Formula & Symmetry & Case & Method & Remark & Result \\
\hline
cubic diamond (C) & - & S_C-S_C complex, charge +1, spin 1/2, about C2h symmetry & r2SCAN on HSE06 geometries & - & total spin population on the C atoms 0.58 electrons; total spin population on the S atoms 0.41 electrons \\
4H-SiC & - & C_i-S_C complex, 4H polytype, charge +1, spin 1/2, on the hexagonal site of C, about C1 symmetry & HSE06 & - & total spin population on the C atoms 0.80 electrons; total spin population on the S atoms 0.02 electrons; total spin population on the Si atoms 0.18 electrons \\
o-HfO2 & Pca21, orthorhombic & v_O-C_O complex, charge +3, spin 1/2, on the O site with 3 Hf at a mean 2.10 Å and the O site with 4 Hf at a mean 2.18 Å, about C1 symmetry & HSE06 & the electron may be partly the host's own & total spin population on the C atoms 0.66 electrons; total spin population on the Hf atoms 0.11 electrons; total spin population on the O atoms 0.23 electrons \\